Simulation summary

| compound | space group | theory | remark | result |
|---|---|---|---|---|
| Cs2C7N10 | P1, triclinic | r2SCAN | - | density 2.43 g/cm³; energy above competing phases 45 meV/atom; cohesive energy 5.51 eV/atom |
| KBaSrBiO5 | Cc, monoclinic | r2SCAN | - | volume 17.6 Å³/atom |
| thallium thulium bismuth telluride (Tl5Tm2Bi3Te10) | C2/m, monoclinic | HSE06 | 4f levels left out | theoretical least direct gap 1.40 eV |
| TiOF (titanium(III) oxyfluoride) | Pmmn, orthorhombic | r2SCAN+rVV10 | - | theoretical least direct gap 0.22 eV |